We ran DFT-HSE06 on CsS<sub>2</sub>SeTi (P-1) and found that its calculated band gap E<sub>g</sub> is 1.70 eV.
When substitutional indium in tellurium (P3<sub>1</sub>21) (substituted fraction x = 1/27) is calculated with DFT-HSE06 (remark: doubtful: it includes the strain energy of another functional's geometry), the substitutional energy is 0.48 eV.
When ordered Mg<sub>0.5</sub>Hg<sub>0.5</sub>O (C2/c) is calculated with DFT-PBEsol, the volume is 13.0 Å³/atom.
We ran HISS on the (010) surface of ScInAl2N4 (C2/m) (4.6 Å film) (remark: doubtful: the run may have ended in a false, metastable or unconverged electronic or spin state) and found that its work function is 4.46 eV.
When a neutral cobalt-on-ruthenium antisite (site 2 of 2) in Al<sub>6</sub>CoRh<sub>2</sub>Ru<sub>3</sub> (Immm) (supercell size: 24 atoms, reference: pure elements) is calculated with SevenNet-l3i5 (machine-learned potential), the formation energy is 0.23 eV.
We ran DFT-HSE06 on InLaTe<sub>3</sub>Zn (P2<sub>1</sub>/m) and found that its mean Te NN distance is 2.866 Å.
We ran DFT-HSE06 on a niobium atom occupying a tungsten lattice site in Co<sub>2</sub>Si<sub>2</sub>W (I4/mmm) (substituted fraction x = 1/5) (remark: doubtful: the average over energy may be far from the value at the Fermi level itself, and can even change the other way) and found that its electronic density of states near the Fermi level (within about 0.4 eV) is 0.289 states/eV per atom.
When the (110) surface of FeCo4 (I4/m) (8.8 Å film) is calculated with DFT-PBEsol, the calculated band gap E<sub>g</sub> is 0.00 eV.